HSEsol predicts that TiSiC2 (P63mc) (on the lattice of HfSiC2) has a computed Eg^dir of 1.851 eV.

HSE06@PBE gives ordered GeS0.2Se0.4Te0.4 (Cm, #8) (-1.5% biaxial strain in the (001) plane) (remark: doubtful: the step to a band edge, which was taken from another method's bands, may not hold here) a computed Eg^dir of 0.566 eV.

HSE06@PBE gives Mo4SSe3Te4 (Pm) (-0.8% uniaxial strain along [010]) a computed Eg^dir of 1.394 eV.

HSE06@PBE predicts that ordered In0.5Ga0.5S (P3m1, #156) has a computed Eg^dir of 1.833 eV.

PBE0@PBE predicts that ordered Rb0.5Li0.5HO (Pm, #6) has a computed Eg^dir of 5.512 eV.

r2SCAN meta-GGA predicts that CsBiF4 (R-3m, #166) (at 1.5 GPa) has a computed Eg^dir of 5.185 eV.

DFT (PBE) predicts that In2AlN3 (P3m1, #156) has a computed Eg^dir of 0.236 eV.

rSCAN predicts that Sr2ScNbO6 (Pmm2, #25) has a computed Eg^dir of 1.876 eV.

HSE06 hybrid DFT predicts that B2NP (Imm2, #44) has a computed Eg^dir of 0.435 eV.

DFT (PBE) gives TaAsO5 (Pnma, #62) (+3.6% shear strain between [100] and [001]) a computed Eg^dir of 3.052 eV.

PBE0@PBE predicts that Ca4NSbBr2 (I-4m2, #119) has a computed Eg^dir of 3.164 eV.

HSE06@PBE gives CdZnS2 (P-4m2) a computed Eg^dir of 2.643 eV.

DFT (PBEsol) predicts that BiAlO3 (I4/mcm, #140) has a computed Eg^dir of 1.644 eV.

DFT (PBEsol) predicts that ordered Ga0.5Al0.5As (P-4m2, #115) (-4.5% biaxial strain in the (001) plane) has a computed Eg^dir of 1.221 eV.

When Ga2O3 (R-3c) is measured, the smallest direct gap is 5.3 eV (α (corundum)). PBE+D4 gives alpha-gallia (R-3c, #167) a computed Eg^dir of 2.928 eV.

DFT (PBE) gives ordered Ge0.5Si0.5C (P3m1, #156) a computed Eg^dir of 3.756 eV.